[r2SCAN+D3] Bi₂ZnB₂O₇ in Pba2, no. 32 (remark: of the electrons alone, at long wavelengths): refractive index = 2.07, linear birefringence = 0.0678